- ordered Zr0.5Ti0.5Si in #31, -0.8% biaxial strain in the (001) plane: MACE-MPA-0 (machine-learned potential) energy difference ΔE with respect to the unstrained lattice 2.158 meV per atom, average in-plane stress (tensile positive) -2.713 GPa
- W3Mo2Si10 in C2/m, +0.5% uniaxial strain along [001]: PET-OMAD-S (machine-learned potential) energy difference ΔE with respect to the unstrained lattice 0.388 meV per atom, uniaxial stress (tension positive) 1.821 GPa
- ScCu4In3O8 in #12, +1.6% biaxial strain in the (001) plane: GGA-PBE energy difference ΔE with respect to the unstrained lattice 4.349 meV per atom, average in-plane stress (tensile positive) 3.405 GPa
- SnGeSi2O8 in P2/m, +2% uniaxial strain along [010]: rigid-ion Morse (force field) energy difference ΔE with respect to the unstrained lattice 3.691 meV per atom, uniaxial stress (tension positive) 6.162 GPa
- K4PtNi in #166, +2% uniaxial strain along [1-100], other dimensions held: PET-OMat-S (machine-learned potential) energy difference ΔE with respect to the unstrained lattice 0.744 meV per atom, uniaxial stress (tension positive) 0.307 GPa
- IrCo3Si4 in R3, -1% biaxial strain in the (0001) plane: MACE-MPA-0 (machine-learned potential) energy difference ΔE with respect to the unstrained lattice 3.081 meV per atom, average in-plane stress (tensile positive) -4.377 GPa
- ZrSn3Se8 in P-3m1, -1.5% biaxial strain in the (0001) plane: LDA energy difference ΔE with respect to the unstrained lattice 4.696 meV per atom, average in-plane stress (tensile positive) -2.098 GPa
- Ga3Al2InN3P3 in #157, +3% biaxial strain in the (11-20) plane: PET-MAD-S 1.6 (machine-learned potential) energy difference ΔE with respect to the unstrained lattice 20.63 meV per atom, average in-plane stress (tensile positive) 6.626 GPa